Simulation summary

r²SCAN predicts that Cs3(B12H12)I (R-3m) has an elastic modulus c11 of 22.6 GPa, an elastic modulus c12 of 7.4 GPa, an elastic modulus c13 of 9.3 GPa, an elastic modulus c33 of 18.6 GPa, an elastic modulus c44 of 10.7 GPa and an elastic modulus c14 of 1.5 GPa.
r2SCAN+rVV10 gives GaBi2 (P6/mmm) an unscreened Drude plasma frequency ħω_p of 8.46 eV, a minimum Drude plasma frequency over polarization directions of 7.99 eV, a lowest plasmon energy of 13.32 eV, a localized surface plasmon resonance quality factor −ε_1/ε_2 at 633 nm of 1.6, a solar absorptivity of the opaque material of 22 % and a luminous transmittance of a 10 nm thick film of 24 %.
r²SCAN predicts that Cs2UNb3O12 (R-3m) has a net magnetization of 0.0 μB/atom.
r²SCAN gives ordered Hf0.5Ti0.5SiAs (P4mm) an interband ε_2 at 3 eV of 22 and an interband ε_2 at 5 eV of 15.
r²SCAN gives Sr2CaPN (P4/mmm) a formation energy from the elements of -1.0 eV/atom.
r²SCAN gives MgPd3Au3 (P63/m) a formation energy from the elements of -0.3 eV/atom.
r²SCAN predicts that La12Fe6Sb (Im-3) has a mean Bader atomic volume of lanthanum of 29.3 Å3, a mean Bader atomic volume of iron of 24.5 Å3 and a mean Bader atomic volume of antimony of 47.8 Å3.
r2SCAN+U shifted to the HSE06 gap predicts that Ba3Al2MoO8 (P-3m1) has a zero-frequency electronic refractive index of 1.99, a high-frequency dielectric constant of 3.98, a refractive index at 589 nm of 2.00, a long-wavelength birefringence of 0.037, a 589 nm birefringence of 0.243 and an absorption threshold for vertical transitions at α = 1 μm⁻¹ of 1.95 eV.